DFT results

1. Ta2C (tantalum hemicarbide) (P-3m1), N bound to the Ta vacancy, N next to 5 Ta and 1 C, host C displaced off the lattice sites: r2SCAN meta-GGA ħω_min of the three N normal modes (frozen host) 67 meV, energy quantum of the second-highest of the three localised nitrogen vibrations with the host held fixed 72 meV, highest vibrational mode energy ħω of N (host atoms fixed) 72 meV
2. NiSi2 (nickel disilicide) (Fm-3m), N bound to the Ni vacancy, N next to 3 Si: r2SCAN meta-GGA ħω_min of the three N normal modes (frozen host) 40 meV, energy quantum of the second-highest of the three localised nitrogen vibrations with the host held fixed 88 meV, highest vibrational mode energy ħω of N (host atoms fixed) 89 meV